Calculated properties

According to at 1064 nm, r2SCAN carried to HSE06's gap by Miller's rule, SnIF (space group #40) (wavelength: 1064) has a maximum phase-matched effective nonlinear coefficient at 1064 nm of 3.21 pm/V, a nonlinear optical figure of merit d²/n³ for phase matching at 1064 nm of 1.14 pm²/V², a powder d_eff (λ = 1064 nm) of 36.27 pm/V and a largest second-harmonic d coefficient for all-parallel polarisations at a fundamental wavelength of 1064 nm of 75.36 pm/V.

According to at 1064 nm, PBE carried to HSE06's gap by Miller's rule, MgCa2Si3N6 (space group #1) (wavelength: 1064) has a maximum phase-matched effective nonlinear coefficient at 1064 nm of 0.00 pm/V, a nonlinear optical figure of merit d²/n³ for phase matching at 1064 nm of 0.00 pm²/V², a powder d_eff (λ = 1064 nm) of 2.19 pm/V and a largest second-harmonic d coefficient for all-parallel polarisations at a fundamental wavelength of 1064 nm of 3.35 pm/V.

According to at 1064 nm, r2SCAN carried to HSE06's gap by Miller's rule, BaLi2GeO4 (space group #121) (wavelength: 1064) has a maximum phase-matched effective nonlinear coefficient at 1064 nm of 0.00 pm/V, a nonlinear optical figure of merit d²/n³ for phase matching at 1064 nm of 0.00 pm²/V², a powder d_eff (λ = 1064 nm) of 1.05 pm/V and a largest second-harmonic d coefficient for all-parallel polarisations at a fundamental wavelength of 1064 nm of 1.44 pm/V.